Simulation summary

According to GGA-PBEsol, Y2Cu2TeS3 in Cm (remark: doubtful) has a conduction-band effective mass of 0.43 m_e.

According to HSE06+D3(BJ), LuFClI in R3m has a conduction-band effective mass of 0.65 m_e.